First-principles data

Q: What does HSE06 give for Li(Hf) in CdI2-type hafnium disulphide?
A: The transition level above valence band (-1/-3) is 0.85 eV and the transition level below conduction band (-1/-3) is 1.02 eV.

Q: What does r2SCAN give for the La(Al)-V(O) associate in α-aluminium oxide (charge +2)?
A: The Bader charge of O (one atom 1.7 Å from the defect's centre) is -1.60 e, the Bader charge of O (one atom 1.9 Å from the defect's centre) is -1.67 e, the Bader charge of Al (one atom 2.0 Å from the defect's centre) is 2.49 e, the Bader charge of O (one atom 2.2 Å from the defect's centre) is -1.63 e, the Bader charge of O (one atom 2.5 Å from the defect's centre) is -1.64 e and the Bader charge of O (one atom 2.6 Å from the defect's centre) is -1.60 e.